{"compound": "bare W(110) surface", "system": "reaction Mo(CO)6 → Mo(CO)5* + CO* at a full inhibitor layer of pyrrole (bound by pyrrole → C4H4N* + ½ H2; 4.7 per nm²), surface cell area 1.48 nm²", "method": "rev-vdW-DF2//r²SCAN+rVV10", "remark": "not checked against measurements; the inhibitors move aside, over an unknown barrier", "reaction energy (from the separated reactants to the adsorbed products) [eV]": -0.47}
{"compound": "*CHCHCHCHC → *CCHCHCHC + *H over Ru(10-11)", "method": "optB88-vdW//rev-vdW-DF2", "remark": "not checked against measurements", "reaction energy (each species adsorbed separately) [eV]": -0.30}